* orthorhombic Y4C2O (Imma): DFT-r2SCAN formation energy from the elements -1.26 eV/atom
* Au6ZnIn (Fmmm): DFT-r2SCAN Bader partial charge averaged over Au sites -0.27 e, Bader partial charge averaged over Zn sites 0.69 e, Bader partial charge averaged over In sites 0.94 e